r²SCAN+rVV10 predicts that initially bare Ge(100), with buckled dimers (p(2×2)), after adsorbing 7.8 Cl per nm² (1.28 nm² cell) (remark: a rebuilt layer, which a real surface needn't reach; from a provisional projection) has a mean Cl-Ge ICOHP (added Cl bonded to 1 Ge) of -6.45 eV and a mean Cl-Ge bond order ICOBI (added Cl bonded to 1 Ge) of 0.89.